Simulation summary

With RPBE, we obtain for Mn diffusion along the (11-24)[1-100] symmetric tilt grain boundary in hcp Ru (remark: the same calculation in r2SCAN missed its lab check) a diffusion barrier of the Mn_RuV_Ru pair along [1-100] of 1.65 eV, a diffusion barrier of the Mn_RuV_Ru pair along [22-4-3] of 1.58 eV, a Mn interstitial(cy) migration barrier along [1-100] of 2.15 eV and a Mn interstitial(cy) migration barrier along [22-4-3] of 1.76 eV.